DFT results

- SnSi4 in I-4m2, +1% biaxial strain in the (001) plane: GFN1-xTB (tight binding) elastic strain energy 1.555 meV atom⁻¹, average in-plane normal stress (+ tensile, − compressive) 1.048 GPa
- Mn-Co-Ga compound Mn₂Co₃Ga in Cmmm, #65: PET-OMat-S (machine-learned potential) heat of formation -0.16 eV atom⁻¹